Compound; Space group; Functional; Result
Ba5LaPd4; C2/m; r2SCAN; "volume-normalised absorption cross-section of a small spherical particle in water over 400–700 nm 26 μm²/μm³; volume-normalised absorption cross-section of a small spherical particle in water over 700–1350 nm 9.6 μm²/μm³"
MnPd4Pt; P2/m; r2SCAN; "average net Bader charge per Mn atom 0.96 e; average net Bader charge per Pd atom -0.11 e; average net Bader charge per Pt atom -0.52 e"
Y2Ir4CuGa3; P-4m2; r2SCAN; "Bader volume averaged over Y sites 15.0 Å3; Bader volume averaged over Ir sites 23.2 Å3; Bader volume averaged over Cu sites 13.1 Å3; Bader volume averaged over Ga sites 13.1 Å3"
Ti3Cu4Si2; P-62m; r2SCAN; "Ti 3d projected DOS at the Fermi level (states/eV per Ti atom) 0.96; Cu 3d projected DOS at the Fermi level (states/eV per Cu atom) 0.12; Si 3p projected DOS at the Fermi level (states/eV per Si atom) 0.091"
C14H11NO2; P-1; r2SCAN+rVV10; "density of states effective mass for electrons 7.9 mₑ; 300 K effective density of conduction-band states N_C 5.6e+20 per cm³; splitting between the lowest and second-lowest conduction bands 0.21 eV; effective hole mass 7.3 mₑ; effective hole mass for density of states calculations 9.1 mₑ; effective DOS N_v (T = 300 K) 6.9e+20 per cm³"
RbBeRhSe3; Cmcm; HSE06; "theoretical direct gap E_g^dir 1.01 eV; theoretical electronic band gap E_g with SOC included 0.95 eV"
Cu2MnSbO4; P-3m1; r2SCAN+U; "unscreened free-carrier plasma energy ħω_p 1.41 eV; minimum unscreened ħω_p over polarizations 0.45 eV; total solar absorptance of an opaque surface 74 %; visible light transmittance of a 10 nm film 65 %; hyperbolic bandwidth 0.00 eV; average interband contribution to Im(ε) in the 800–2500 nm range 4.4"
CaMnNiGe2; I-4m2; r2SCAN; "per-atom electron population of the occupied Ge(4p) states 3.5; barycentre of the filled part of the Ge 4p band referenced to the Fermi energy -3.06 eV"
Ca3SbAs; Pmmn; r2SCAN+rVV10; "absolute value of eQV_zz/h at the arsenic nucleus 20.8 MHz; position of the highest-frequency peak in the arsenic NQR spectrum 11.1 MHz"
InGaAlSb3; Imm2; r2SCAN+rVV10; hydrostatic bulk modulus 52.8 GPa
La3SeS2; Immm; r2SCAN+rVV10; "La 5d projected DOS at the Fermi level (states/eV per La atom) 0.83; La 4f projected DOS at the Fermi level (states/eV per La atom) 0.21; Se 4p projected DOS at the Fermi level (states/eV per Se atom) 0.065; S 3p projected DOS at the Fermi level (states/eV per S atom) 0.064"
Cu2ZnTeO6; C2/c; r2SCAN+U; "per-atom electron population of the occupied Te(5p) states 1.2; occupied Te 5p band center relative to the valence band maximum -5.77 eV; per-atom electron population of the occupied O(2p) states 5.1; occupied O 2p band center relative to the valence band maximum -3.06 eV"
KAuUTe3; Cmcm; r2SCAN+rVV10; "maximum sphere-projected spin moment 2.20 Bohr magnetons; energy difference E_non-AM − E_AM between the most stable non-altermagnetic and altermagnetic orders -15 meV per magnetic atom"
Rb2KZnBr5; I4/mcm; r2SCAN+rVV10; effective mass of electrons 0.40 mₑ
La2NiCuC; P4/mmm; r2SCAN; "reflectivity at 450 nm 44 %; reflectivity at 550 nm 56 %; reflectivity at 633 nm 49 %; reflectivity at 650 nm 48 %"
Sc2Ir5ZnSi2; P4/mbm; r2SCAN; "ε″ (interband, 0.5 eV) 67; ε″ (interband, 0.75 eV) 52; ε″ (interband, 1 eV) 40; ε″ (interband, 1.25 eV) 27; ε″ (interband, 1.5 eV) 20; ε″ (interband, 2 eV) 18"